Computed values

compound & space group & functional & B$_{0}$ [GPa] \\
\hline
As1 Ga6 N1 P4 & P3m1 & GFN1-xTB (tight binding) & 68 \\
Ag1 Au1 Mg6 & I4/mmm & PET-OMat-S (machine-learned potential) & 46 \\